Simulation summary

1. cubic Mo3Si (trimolybdenum silicide) (Pm-3n, No. 223), substitutional Y impurity at the Si site: optB86b-vdW on r2SCAN geometries (remark: not checked against measurements) Y impurity formation energy, referenced to bulk Y and bulk Si 4.10 eV